Computed values

Task: estimate the PBEsol on r2SCAN geometries result for ruthenium diffusing by the vacancy mechanism in Ti5Si3 (P63/mcm, hexagonal) (substitutional on the Ti site, paired with V_Ti) (remark: not checked against measurements; activation energies built on it missed their lab check).
Answer: migration barrier (along [001]) 3.00 eV, upper bound on the migration barrier (in all three dimensions) 3.66 eV and top of the highest hop in which the guest moves (above the lowest guest-vacancy pair) 2.86 eV

Q: What does rev-vdW-DF2 give for an antiparallel bilayer of ZrS2 on H-MoTe2 in AbA CbA stacking (stacking sequence read from the bottom up, capital letters denote anions, lattice-matched by strain) (remark: not checked against measurements; rough, as the gap is nearly or fully closed)?
A: The valence band maximum relative to the vacuum above is -5.626 eV and the conduction band minimum relative to the vacuum above is -5.613 eV.

Q: What does PBE0-D3(BJ)/SMD//B3LYP-D4 give for aqueous-phase scission of the silicon–nitrogen bond in Si(OH)3-NHBH2 (a molecular model for SiBN) by HF (with 3 extra explicit water molecules and 1 M etchant, via an associative route) (remark: this method missed its lab check; ωB97M-V's Si-N barriers are far below those from measured etch rates)?
A: The Gibbs energy barrier at 25 °C (largest rise from the reactants or any minimum reached first) is 69.3 kJ/mol and the log10 of the Eyring rate per bond in s⁻¹ (25 °C, 1 mol/L of etchant) is 0.7.

Q: What does r2SCAN-D4//ωB97X-D3(BJ) give for the gas-phase reaction Mo(cyclo[CH2CHCHCHCHCHCH])(CO)2 + SiH3OH → MoH(cyclo[CH2CHCHCHCHCHCH])(OSiH3)(CO)2 (second reactant: a molecular model of a lone silanol, in its smallest model; surface modeled: silica) (remark: not checked against measurements)?
A: The reaction enthalpy at 298 K is -76.6 kJ/mol.